Computed values

RbAlS2 (space group Ama2), I substituting for S (5-fold site), 1 in 16 | hybrid DFT (HSE06) | length of lattice vector a: 5.741 Å | cell length b: 12.65 Å | length of lattice vector c: 7.376 Å | average nearest-neighbor distance at the 2-coordinate dopant site: 3.464 Å | relative variation of the volume per atom: 3.001 %
ordered Zr₀.₅Ti₀.₅N (space group C2, #5) | DFT-PBEsol | length of lattice vector a: 10.77 Å | cell length b: 6.229 Å | length of lattice vector c: 5.375 Å
potassium gold silver oxide (K₂AuAgO₄) (space group Amm2, #38) | hybrid DFT (HSE06) | length of lattice vector a: 5.921 Å | cell length b: 4.370 Å | length of lattice vector c: 12.06 Å | calculated density: 4.758 g/cm³ | nearest-neighbor distance averaged over all atoms: 2.158 Å | minimum interatomic distance: 1.978 Å
BeCdSn2As4 (space group I-4) | DFT (r2SCAN) | length of lattice vector a: 5.849 Å | length of lattice vector c: 11.76 Å
Eu-Zn-Al compound EuZnAl₃ (space group F222, #22) | DFT-PBEsol | length of lattice vector a: 5.937 Å | cell length b: 5.958 Å | length of lattice vector c: 11.15 Å | calculated density: 5.022 g/cm³ | nearest-neighbor distance averaged over all atoms: 2.695 Å | average distance from Zn to its 8 nearest neighbors: 2.785 Å
Fe-Co-Pd compound Fe₃Co₅Pd₂ (space group P3m1, #156) | DFT (r2SCAN) | length of lattice vector a: 2.605 Å | length of lattice vector c: 20.67 Å
zirconium copper germanide (ZrCuGe) (space group I4/mmm, #139) | DFT (r2SCAN) | length of lattice vector a: 3.802 Å | length of lattice vector c: 13.55 Å
orthorhombic MnAl₆, Si dopant on an Al site (site 2 of 3), x_Si = 8.33% | DFT (r2SCAN) | length of lattice vector a: 7.433 Å | cell length b: 6.340 Å | length of lattice vector c: 8.752 Å | average nearest-neighbor distance at the 11-coordinate dopant site: 2.722 Å | relative variation of the volume per atom: -1.485 %
copper gold oxide (CuAuO₂) (space group P6₃/mmc, #194) | DFT (r2SCAN) | length of lattice vector a: 2.985 Å | length of lattice vector c: 12.14 Å | calculated density: 10.37 g/cm³ | nearest-neighbor distance averaged over all atoms: 2.005 Å | minimum interatomic distance: 2.000 Å
hafnium carbide (HfC) (space group P6₃/mmc, #194) | DFT (r2SCAN) | length of lattice vector a: 3.256 Å | length of lattice vector c: 5.725 Å | calculated density: 12.03 g/cm³ | nearest-neighbor distance averaged over all atoms: 2.363 Å | average distance from Hf to its 6 nearest neighbors: 2.363 Å [expt.: HfC (rock salt, Fm-3m): density = 12.67 g/cm³ (theoretical density)]
lithium iridium fluoride (LiIrF₆) (space group R-3, #148), Na dopant on a Li site, 1 out of 4 | DFT (r2SCAN) | length of lattice vector a: 5.038 Å | length of lattice vector c: 13.95 Å | average nearest-neighbor distance at the 6-coordinate dopant site: 2.211 Å | relative variation of the volume per atom: 4.719 %
Mg3NiO4 (space group Pm-3m), Pd substituting for Ni, 1 in 8 | DFT (r2SCAN) | length of lattice vector a: 4.203 Å | average nearest-neighbor distance at the 6-coordinate dopant site: 2.197 Å | relative variation of the volume per atom: 1.078 %